Task: estimate the GGA-PBEsol result for Ga migration by the vacancy mechanism in cubic Y2O3 (Ia-3) (path: the lowest for long-range travel, on Y's site, paired with a vacancy of Y, charge -3) (remark: a rival form or path lies close; not checked against measurements).
Answer: lowest eigenvalue of the saddle-point elastic dipole tensor relative to the orientation-averaged ground state (positive for lattice expansion) -2.7 eV, middle eigenvalue of ΔP = P_saddle − ⟨P_ground state⟩, with ⟨ ⟩ the average over orientations (positive for lattice expansion) 13.2 eV and maximum eigenvalue of the elastic dipole difference P_saddle − ⟨Pgs⟩, with ⟨ ⟩ the average over orientations (positive = expansive) 15.7 eV

Q: What does PBEsol at r2SCAN's lattice give for the Be(i)–Be(Ga) center in GaN (charge +1, Cs symmetry, local vibrational mode: the 2nd highest of 10)?
A: The ω_harm is 795 cm-1.

Q: What does r2SCAN ΔSCF on HSE06 geometries give for a Si atom (bonded to 3 O at 1.66 to 1.70 Å and 1 Zr at 2.88 Å; 1.4 Å from the defect's centre; 0.9 Å into the amorphous SiO2 from the interface) at an O vacancy (charge 0; 0.3 Å into the amorphous ZrO2 from the interface) in a stack of a-ZrO2 on a-SiO2 (remark: atoms' shifts narrowly missed their lab check; one small model of the interface; the frozen core made Si's shifts 12% too large in test molecules)?
A: The Si 2p core-level shift relative to the same atom in the defect-free structure is -1.45 eV.

Task: estimate the RPBE on rescaled r2SCAN geometries result for an excess carbon atom in a-Ta50Si20N30 (in one cell, at the most stable site, with nearby atoms Ta 2.11, Ta 2.11, Ta 2.19, Ta 2.25, Ta 2.43, Ta 2.44 Å away, without zero-point energy) (remark: not checked against measurements; a learned potential made the glass).
Answer: solution energy at the most stable site per atom, relative to diamond -0.60 eV

Task: estimate the LAK on r2SCAN geometries result for an In atom (bonded to 6 O; 2.23 Å from the defect) at an O vacancy (charge +2; the missing O was bonded to 4 In; nearest metals In at 2.2 Å, In at 2.6 Å, In at 2.7 Å, In at 3.1 Å and In at 3.6 Å) in amorphous In-Ga-Zn-O (In:Ga:Zn = 3:1:1) (remark: such values missed their lab check, which had only other elements; a learned potential made the glass).
Answer: C_Q(¹¹⁵In) 178 MHz

Q: What does PBEsol ΔSCF on r2SCAN geometries give for the H(i)–Ge(La) center in A-type La2O3 (charge +2, atom: O with 1 H at 0.98 Å, 5 La at 2.55 to 2.86 Å and 1 O at 2.80 Å, 1.0 Å from the defect) (remark: such values missed their lab check)?
A: The O 1s core-level shift relative to the same site in the perfect crystal is 2.38 eV and the O 1s core-level binding energy shift relative to the average over O sites in the perfect crystal is 2.12 eV.

Task: estimate the HSE06 result for the Zr(Hf)–Nb(Hf) center in monoclinic HfO2 (charge 0, spin 1/2, about C1 symmetry, nucleus: O with 1 Nb at 2.00 Å and 2 Hf at 2.07 to 2.13 Å, 2.0 Å from the atom with the most spin).
Answer: ¹⁷O HFC principal value Aii (lowest in magnitude) -3.53 MHz, ¹⁷O principal hyperfine coupling constant (middle by magnitude) 6.24 MHz, ¹⁷O principal hyperfine coupling constant (largest in magnitude) 9.38 MHz and core correction A1c to the ¹⁷O Fermi-contact hyperfine coupling 0.59 MHz

Q: What does r2SCAN molecular dynamics give for one impact of a neutral 25 eV Ne atom on self-supported h-BN sheet one atomic layer thick (incident along the normal, aimed at a point 0.1 Å from the highest B atom, on a line that passes 0.10 Å from B at the top and 1.38 Å from N at the top, slab at 0 K, depths below the host's highest atom, negative above it) (remark: one trajectory, not a mean)?
A: The projectile depth d(t = 49.7 fs) is -1.72 Å.

Q: What does r2SCAN molecular dynamics give for one impact of a neutral 50 eV Ar atom on clean Ge(100)-p(2×2) with buckled dimers (incident along the normal, aimed at a point 0.1 Å from the middle of the widest gap between the top atoms, on a line that passes 1.88 Å from Ge 1.6 Å below the top and 0.26 Å from Ge 3.0 Å below the top, slab at 0 K, depths below the host's highest atom, negative above it) (remark: one trajectory, not a mean)?
A: The projectile kinetic energy at 28.4 fs is 8.61 eV, the projectile kinetic energy at 58.1 fs is 4.88 eV, the projectile kinetic energy at 84.4 fs is 5.02 eV, the projectile kinetic energy at 122.5 fs is 5.42 eV and the projectile kinetic energy at 147.9 fs is 5.43 eV.

Task: estimate the GGA-PBEsol result for the band of the bend of OH bonded to Si (the highest in wavenumber of 4 such; one mode per cell) at the reacting site after the step O-H* + Si(nPr)(OMe)3 → O-Si(nPr)(OMe)2* + MeOH on Q³ α-cristobalite SiO2(101) surface (4.9 SiOH nm⁻²) (1.6 nm² cell) (remark: not checked against measurements; the product may have lower forms).
Answer: absolute IR intensity A per cell (E-field perpendicular to the surface) 16 km/mol

Task: estimate the PBE0-D3(BJ) on r2SCAN+rVV10 geometries result for the reaction Si-O + H2 → Si-H + H-O of one molecule with one Si-O bond in Hf2Si2O5N2 with an amorphous structure (mean over 3 typical bonds) (remark: barely checked against measurements; a learned potential made the glass; probably about 0.2 eV too low, to judge by coupled cluster on molecules; the search is unsure in glasses with a metal; at some sites the attacked bond doesn't fully break; the search may have missed a lower form; at some sites a higher saddle may lie on the way).
Answer: transition state energy ETS (referenced to the free gas and pristine glass) 2.42 eV and barrier height from the molecule's lowest-energy configuration adjacent to the bond 2.33 eV

Q: What does ωB97X-D3(BJ) give for the transition state of the gas-phase protolysis NbCp(CO)4 + CH3OH → Nb(CH3O)(CO)4 + CpH (singlet path)?
A: The length of the developing hydrogen–carbon bond is 1.30 Å and the Mayer bond order of the developing hydrogen–carbon bond is 0.59.

Q: What does r2SCAN+rVV10 on rev-vdW-DF2 geometries give for an ordered monolayer of the sulfonic acid C4H10O3S (R-SO3H → RSO3* + ½ H2, R = butyl) on pristine (111) facet of Pt (3.75 molecules per nm², 1 per cell) (remark: not checked against measurements)?
A: The reaction energy per molecule relative to the uncoated surface and gas-phase molecules (negative = favorable) is -0.91 eV and the work function Φ of the uncoated substrate is 5.85 eV.

Q: What does harmonic transition-state theory on rev-vdW-DF2 give for the reaction N2O* → N2* + O* on Ru(0001) precovered with 2.9 PF3 per nm² (1.02 nm² cell) (remark: this method missed its lab check on clean surfaces' barriers)?
A: The lg(k_fwd/s⁻¹) at 200 °C is 11.6, the lg(k_fwd/s⁻¹) at 300 °C is 11.8, the lg(k_fwd/s⁻¹) at 400 °C is 12.0, the common logarithm of the rate constant of the back reaction in s⁻¹ per site, at 300 °C and unit coverages is -14.1 and the log10 of the reactive sticking coefficient at 300 °C, neglecting site blocking by the layer is 0.0.

Q: What does r²SCAN give for a Zn atom (bonded to 4 O at 1.91 to 2.07 Å) in amorphous In-Ga-Zn-O (In:Ga:Zn = 2:1:3) (defect-free, quenched sample 3) (remark: such values missed their lab check; a learned potential made the glass; the sign means little, as η is near 1)?
A: The ⁶⁷Zn quadrupolar coupling constant C_Q is 18.6 MHz and the ηQ is 0.90.

Task: estimate the HSE06 result for the point defect N(O) in anatase TiO2 (net spin 0 μB at charge +1 and 1 μB at charge 0, in a metastable form at charge +1) (remark: one charge is never the lowest (negative U); a lower electronic state was found; such values missed their lab check).
Answer: Franck–Condon energy EFC in final charge state +1, from the ground-state geometry of initial charge state 0 0.83 eV, Huang–Rhys factor in charge state +1, starting from the geometry of charge state 0 17, effective vibrational energy ħΩ of the charge +1 state along the +1/0 configuration coordinate 41 meV, Franck–Condon energy EFC in final charge state 0, from the ground-state geometry of initial charge state +1 1.01 eV, Huang–Rhys factor in charge state 0, starting from the geometry of charge state +1 19 and effective vibrational energy ħΩ of the charge 0 state along the +1/0 configuration coordinate 48 meV

Q: What does r2SCAN+rVV10 on rescaled rev-vdW-DF2 geometries give for inward diffusion of C at the ferromagnetic Co(0001) surface (2.1 C atoms/nm², from its most stable site on the surface to that up to 2.15 Å deep) (remark: the same calculation in rev-vdW-DF2 missed its lab check)?
A: The energy barrier for the entire pathway, neglecting zero-point vibrational energy is 1.32 eV.

Task: estimate the r2SCAN+rVV10 result for a C atom (in a molecule with no bond to the surface; bonded to 3 H and Si; one of 2 alike) of intact adsorbed SiMe2(NMe2)2 on amorphous Si3N4 surface with 4.3 NH2 and 4.3 NH groups per nm² (coverage 0.86 per nm²) (remark: one small patch, and a learned potential made the glass; the surface is metastable, as it has a lower form).
Answer: interatomic distance between bonded C and H atoms 1.09 Å, interatomic distance between bonded C and Si atoms 1.87 Å and height above the topmost non-hydrogen atom of the adsorbate-free surface 4.0 Å

Task: estimate the r²SCAN result for TiAl (No. 123) (L10 structure, in uniaxial strain normal to (110), lateral lattice held).
Answer: d(Ti–Ti) (most elongated Ti–Ti bond, tensile strain ε = 0%) 2.811 Å, d(Ti–Ti) (most elongated Ti–Ti bond, tensile strain ε = 1.2%) 2.845 Å, d(Ti–Ti) (most elongated Ti–Ti bond, tensile strain ε = 3%) 2.895 Å, d(Ti–Ti) (most elongated Ti–Ti bond, tensile strain ε = 6%) 2.980 Å and d(Ti–Ti) (most elongated Ti–Ti bond, tensile strain ε = 9%) 3.064 Å

Task: estimate the HSE06 result for the Y(Hf)–Mg(Hf) center in HfZrO4 (No. 7) (polar orthorhombic phase, Hf and Zr in alternate (001) planes, charge 0, spin 1/2, about C1 symmetry, nucleus: Mg with 6 O at 1.98 to 2.32 Å, part of the defect, 3.04 Å from the atom with the most spin) (remark: a lower, rearranged state exists; the isotropic part lacks core polarization).
Answer: ²⁵Mg isotropic hyperfine coupling constant 0.37 MHz and ²⁵Mg axial hyperfine parameter b (A∥ = a + 2b) -0.12 MHz

Task: estimate the GGA-PBEsol result for the band of the Si-Si stretch of SiH2 bonded to two Si (mixed with the Si-Si stretch of SiH3 bonded to Si; one mode per cell) at the reacting site after the step Si2H6(g) → Si2H5* + H* (at an adatom and the nearest rest atom (bare Si and bare Si)) on clean Si(111)(2×2) with adatoms (1.5 nm² cell) (remark: not checked against measurements; the product may have lower forms; rough, from few k-points).
Answer: sum of the two in-plane components of the infrared intensity per cell 10 km/mol

Task: estimate the r2SCAN ΔSCF on HSE06 geometries result for a Si atom (bonded to 3 O at 1.62 to 1.64 Å and 1 Si at 2.41 Å; 1.3 Å from the defect's centre; 2.6 Å into the amorphous SiO2 from the interface) at an O vacancy (charge 0; 3.4 Å into the amorphous SiO2 from the interface) in a stack of SiO2/Si0.75Ge0.25(110) strained to Si (remark: atoms' shifts narrowly missed their lab check; one small model of the interface; the frozen core made Si's shifts 12% too large in test molecules).
Answer: Si 2p core-level shift relative to the same atom in the defect-free structure -0.59 eV

Q: What does PBE0-D3(BJ)/SMD//B3LYP-D4 give for aqueous Si-O scission with H3PO4 as the etching species (SiF3-OSi(OH)3 cluster for SiO2) (6 further explicit waters, etchant at 1 mol/L, associative path) (remark: this method missed its lab check; the change with temperature is unreliable; a lower path may exist)?
A: The log10 k (Eyring, per bond, k in s⁻¹, 80 °C, 1 M etchant) is 4.6 and the log10 k (Eyring, per bond, k in s⁻¹, 160 °C, 1 M etchant) is 4.0.

Q: What does PBEsol ΔSCF on r2SCAN+rVV10 geometries give for an Al atom (in CH2Al; bonded to C, and to 3 O of the surface) of the adsorbed product of the step O-AlMe2* → O-Al(CH2)* + CH4 (earlier: AlMe3 monomer binds at O-H and loses Me as CH4) on hydroxylated α-Al2O3(0001) termination with 15.3 μ-OH/nm² (coverage 0.73 per nm²) (remark: not checked against measurements; the product may have lower forms)?
A: The EB(Al 2p3/2) − EB(Al 2p3/2, Al bonded to 3 C in gaseous AlMe3) is -2.73 eV.

Task: estimate the PBE0-D3(BJ)/SMD//B3LYP-D4 result for the aqueous oxidation of the Si-Si bond of SiF3-SiH2BH3⁻ (a cluster model of boron-doped silicon) by H2O2 (3 further explicit waters, etchant at 1 mol/L, multistep oxidation) (remark: this method missed its lab check; the change with temperature is unreliable).
Answer: log10 k (Eyring, per bond, k in s⁻¹, 80 °C, 1 M etchant) 0.1

Task: estimate the r²SCAN result for ZnS (No. 216) (in shear on (111) along [11-2], other stresses relaxed).
Answer: strain perpendicular to the slip plane at a shear strain of 42% -2.5 %, strain perpendicular to the slip plane at a shear strain of 45.5% -2.7 %, strain perpendicular to the slip plane at a shear strain of 49% -3.0 %, strain perpendicular to the slip plane at a shear strain of 52.5% -3.2 %, strain perpendicular to the slip plane at a shear strain of 56% -3.4 % and strain perpendicular to the slip plane at a shear strain of 59.5% -3.7 %

Q: What does r2SCAN+rVV10 give for layered hexagonal (held flat) AlN with In on 4.17% of the cation sites and Lu on 4.17% of the cation sites (stress-free, one quasi-random Al44In2Lu2N48 cell)?
A: The N effective coordination number is 4.5 and the d_mean(N), bond length is 1.962 Å.

Task: estimate the HSE06 + one-dimensional multiphonon theory result for Mo on Si's site in 3C-SiC (F-43m) (net spin 0 μB at charge +2 and 1 μB at charge +1) (remark: other routes probably dominate; such values missed their lab check badly, and real capture can be far faster).
Answer: direct multiphonon hole capture cross-section at 300 K, charge state +1 3.5e-24 cm², direct multiphonon hole capture cross-section at 450 K, charge state +1 7.5e-24 cm², nonradiative hole capture coefficient at 300 K, direct multiphonon emission, for a centre initially in charge state +1 3.1e-17 cm³/s and Ea of the hole-capture cross-section σp(T) around 300 K (initial charge state q = +1) 0.05 eV

Q: What does G0W0@r2SCAN + r2SCAN+rVV10 relaxation energies give for the point defect Ar(i) in Al2SbAs (No. 115) (an ordered alloy) (remark: the carriers may be the host's own; a charge may not be stable; a lower state may be missing; spin-orbit coupling matters here, and is left out; not converged with the cell's size; not checked against measurements)?
A: The (2+/0) charge transition level above the VBM is 0.04 eV.

Task: estimate the rev-vdW-DF2 result for an ordered monolayer of the carboxylic acid C12H25NO2 (R-COOH → RCOO* + ½ H2, R = 11-aminoundecyl) on bare W(110) (3.54 molecules per nm², 1 per cell) (remark: this kind of calculation missed its lab check; such tilts were far too large; a carboxylate has bent over, and binds through its carbon too).
Answer: chain tilt θt away from the perpendicular to the surface 52 °

Task: estimate the LC-ωPBE-D3(BJ)/SMD//B3LYP-D4 result for Ge-Ge bond cleavage in Ge(OH)2F-GeH3 (a cluster model of germanium) by HF2⁻ in aqueous solution (3 further explicit waters, etchant at 1 mol/L, associative path) (remark: this method missed its lab check).
Answer: reactant-complex free energy at 25 °C, referenced to the free reactants 22.3 kJ mol⁻¹, free-energy difference at 25 °C (first intermediate, an adduct, minus separated reactants) 13.9 kJ mol⁻¹, ΔG(TS2) vs. separated reactants (Ge–F formation, 2 H transfers, 25 °C) 73.8 kJ mol⁻¹, G_rel of intermediate 2 (adduct, 25 °C, reference: reactants at infinite separation) 38.5 kJ mol⁻¹, G(TS3) − G(separated reactants), Ge–Ge breaks, 25 °C 155.5 kJ mol⁻¹ and G(Int3) − G(separated reactants) at 25 °C (Int3: bond cleaved, new group on the centre) 138.3 kJ mol⁻¹

Task: estimate the r2SCAN ΔSCF on r2SCAN+rVV10 geometries result for a surface O atom (bonded to H and 2 Zn; 1.9 Å below the adsorbate-free surface's top heavy atom) beside reacted hexafluoroacetylacetone (enol) (split into C5HF6O2 (on Zn) and H (on O)) on fluorinated ZnO(10-10) (wurtzite) with F at 11.9 per nm² (coverage 0.75 per nm²) (remark: its lab check passed, but had no case like this; the surface is metastable, as it has a lower form; other products may be lower).
Answer: O 1s core-level binding energy (CLBE, from the surface's pre-adsorption vacuum level, aligned to one measured peak) 538.78 eV, ΔEB(O 1s) relative to the substrate line 1.61 eV, initial-state contribution to the O 1s core-level shift relative to the substrate peak 0.62 eV and final-state contribution to the O 1s core-level shift relative to the substrate peak 0.99 eV